Calculated properties

HSE06 run on monoclinic C8Si5Ta3 (space group No. 6) finished: average DOS within approximately ±0.4 eV of the Fermi level = 0.239 states/eV per atom
SevenNet-l3i5 (machine-learned potential) run on trigonal CaCl6SbTl (space group No. 149) finished: bulk modulus B_0 = 12 GPa